First-principles data

AlCl2I adsorbed on the ZrAl3(110) surface, D0₂₃ structure, Al-terminated by optB88-vdW//rev-vdW-DF2 (remark: the same calculation in rev-vdW-DF2 missed its lab check on binding energies) -> harmonic ΔG_ads at 200 °C, 10 Pa -0.98 eV, harmonic ΔG_ads at 300 °C, 10 Pa -0.71 eV, harmonic ΔG_ads at 400 °C, 10 Pa -0.45 eV
adsorbed CH4 on the Al/Cu-terminated (001) facet of the η2 phase of CuAl (lattice parameters a > c > b) by rev-vdW-DF2 (remark: this method missed its lab check on binding energies) -> harmonic ΔG_ads at 200 °C, 10 Pa 0.64 eV, harmonic ΔG_ads at 300 °C, 10 Pa 0.79 eV, harmonic ΔG_ads at 400 °C, 10 Pa 0.93 eV